## tetragonal barium magnesium silver silicide BaMgAg2Si (space group I-4m2)
HSE results
formation energy per atom: -0.15 eV/atom

## monoclinic Sn3S4Se2 (space group C2/m)
mBEEF results
remark: doubtful: it includes the strain energy of another functional's geometry
formation energy per atom: -0.38 eV/atom

## orthorhombic gallium aluminum nitride GaAl2N3 (space group Imm2)
r²SCAN results
formation energy per atom: -1.29 eV/atom

## Cd2Sn2ZnSe5 (space group R3m)
LDA results
formation energy per atom: -0.36 eV/atom

## monoclinic Zr3TiP2Se4 (space group Pm)
HSE06+D3(BJ) results
formation energy per atom: -1.50 eV/atom

## orthorhombic Cd5Hg2S6Se (space group Imm2)
PET-OMat-S (machine-learned potential) results
formation energy per atom: -0.50 eV/atom

## orthorhombic AgIn intermetallic (space group Amm2)
HSE results
formation energy per atom: 0.00 eV/atom

## Cs2PbMnBr6 (space group P-3m1)
PET-OMat-S (machine-learned potential) results
formation energy per atom: -1.41 eV/atom